[HISS] Zn_Si point defect close to the interface of amorphous SiO₂ on amorphous InGaZnO₄, 5.3 Å from interface 1 in a-SiO₂, coordinated by 4 O (remark: one site in one model; a metastable level in HSE06; involves a charge at which the stack's own anions bond to each other; the same calculation in HSE06 missed its lab check): 0/-1 CTL referenced to the VBM of amorphous InGaZnO₄ = 3.26 eV